Crystal; System; Method; Remark; Result
β-silicon nitride; Ge_Si–C_Si complex, charge -1, spin 1/2, about C1 symmetry, nucleus: Ge with 4 N at 1.81 to 1.88 Å, part of the defect, 3.02 Å from the atom with the most spin; r2SCAN on HSE06 geometries; -; "⁷³Ge NQCC (eQV_zz/h) 15.7 MHz; spin-up minus spin-down electron count in the atom's Voronoi cell 0.048 electrons"
clean Al(111); band of the antisymmetric N-C stretch of CH3 bonded to N (one mode per cell) at the reacting site after the step SiMe3(NMe2) → SiMe3* + NMe2*, A_cell = 1.1 nm²; rev-vdW-DF2; the product may have lower forms; average bond length for the stretching mode 1.452 Å
the aqueous cleavage of the Si-O bond of Si(OSiH3)3-OH (a cluster model of SiO2) by water (helped by NH3); 3 further explicit waters, etchant at 1 mol/L, an alternative to the lowest path found, associative path; ωB97M-V/C-PCM//B3LYP-D4; this method missed its lab check; effective activation Gibbs energy at 25 °C (maximum rise above the lowest preceding minimum, reactants included) 65.9 kJ/mol
adsorbate-free W2N(001) (tetragonal, β-Mo2N prototype); ordered monolayer of the amine C12H27N (R-NH2 → RNH2*, R = dodecyl), surface density 5.46 molecules per nm², 1 in each cell; BEEF-vdW on rev-vdW-DF2 geometries; "not checked against measurements; the uncoated surface has a lower, rebuilt form"; energy change per molecule on reaction of the gas with the uncoated surface (negative if energy is released) -1.51 eV